First-principles data

DFT-r2SCAN gives AlBe$_2$CuO$_4$ [P$\bar{3}$m1] a mass density of 4.32 g/cm^3, an E$_{compound}$ − E$_{competing}$ phases of 2 meV per atom and an E$_{coh}$ per atom of 5.94 eV atom⁻¹.
r2SCAN+rVV10 predicts that BiSb$_2$Te$_4$(0001) [R$\bar{3}$m] has a work function of 4.38 eV.
DFT-HSE06 predicts that HfHgO$_3$ [P2$_1$/m] has a computed E$_g$ (direct) of 3.87 eV, a mass density of 9.09 g/cm^3 and an E$_{compound}$ − E$_{competing}$ phases of 124 meV per atom.
DFT-r2SCAN gives Au$_6$C$_8$Nb$_3$V$_9$ [P31m] a mass density of 10.32 g/cm^3, an E$_{compound}$ − E$_{competing}$ phases of 27 meV per atom, an E$_{coh}$ per atom of 5.97 eV atom⁻¹ and a density of states at the Fermi energy of 0.48 per eV per atom.
DFT-r2SCAN gives the (10-12) surface of HfTi2N3 [P-3m1] a γ$_{surf}$ of 1.51 J m-2.
DFT-r2SCAN gives Ca$_2$HfNiO$_6$(11$\bar{2}$) [P2$_1$/c] (treated as non-magnetic) an ionization energy of 5.87 eV.
r2SCAN+rVV10 gives Bi$_3$S$_6$Sb [Pmc2$_1$] a G of 17 GPa and an elastic modulus of 43 GPa.
DFT-r2SCAN gives the (001) surface of CuMo3Te4 [P-1] (slab: large) a ΔE_H* (r2SCAN) of 0.43 eV, a ΔE_S* (r2SCAN) of 0.19 eV and a r²SCAN adsorption energy difference ΔE_H* − ΔE_S* of 0.24 eV.
G₀W₀@r2SCAN (with r2SCAN's spin-orbit coupling added) gives Hf$_2$InO$_{12}$Rb$_4$SnTa [P3m1] a computed lowest direct energy gap at the G0W0 level including spin–orbit interaction of 5.36 eV and a computed offset of the smallest direct gap above the band gap in G0W0 with SOC of 0.00 eV.
DFT-r2SCAN predicts that Cd$_2$Li$_6$O$_6$Pb [R$\bar{3}$] has a formation energy per atom of -1.62 eV atom⁻¹.
r2SCANh gives Ba$_4$O$_{12}$TeZr$_3$ [R3m] a computed E$_g$^SOC of 3.36 eV, a mass density of 6.25 g/cm^3 and an E$_{compound}$ − E$_{competing}$ phases of 75 meV per atom.
DFT-r2SCAN gives ordered Ga$_{0.25}$Al$_{0.75}$N [P3m1] an atomic volume of 10.7 Å³ per atom.
DFT-r2SCAN gives Be$_3$GaTi$_2$(11$\bar{2}$0) [P6$_3$/mmc] a γ$_{surf}$ of 2.35 J m-2.
DFT-HSE06 predicts that AlLiS$_6$Si$_6$Zn$_4$ [Cmc2$_1$] has a computed band gap E$_g$ of 1.35 eV.
DFT-r2SCAN predicts that Mn$_2$Si$_3$ [P$\bar{4}$c2] has a net magnetic moment μ of 0.40 μB/atom.
DFT-HSE06 predicts that AlBaCl$_2$GaGe$_2$Mg$_3$O$_{10}$ [P2$_1$] has an atomic volume of 13.8 Å³ per atom.
r2SCAN+rVV10 predicts that Ca$_4$ClN$_2$ [R$\bar{3}$m] has a mass density of 2.54 g/cm^3, an E$_{compound}$ − E$_{competing}$ phases of 3 meV per atom, an E$_{coh}$ per atom of 4.30 eV atom⁻¹ and a density of states at the Fermi energy of 0.11 per eV per atom.
DFT-r2SCAN predicts that Al$_{18}$Ga$_4$Mg$_2$Na$_2$NiO$_{41}$Ti$_2$ [R3m] has a formation energy per atom of -3.00 eV atom⁻¹.
DFT-r2SCAN gives Au$_4$BaK$_2$ [R$\bar{3}$m] an atomic volume of 36.4 Å³ per atom.
DFT-r2SCAN predicts that KLa$_4$O$_4$Te$_3$Tl [I4mm] has a mass density of 6.30 g/cm^3 and an E$_{coh}$ per atom of 5.52 eV atom⁻¹.
DFT-r2SCAN gives AlLi$_2$O$_4$Pr(001) [I$\bar{4}$2m] a γ$_{surf}$ of 1.09 J m-2.
r2SCAN+D4 predicts that PtTe [R-3m] has a formation energy per atom of -0.38 eV atom⁻¹.
DFT-HSE06 predicts that K$_4$MgN$_4$W [I222] has a computed E$_g$ (direct) of 3.36 eV.
r2SCAN+rVV10 predicts that Ag$_{13}$Te [Cmcm] has a formation energy per atom of -0.01 eV atom⁻¹.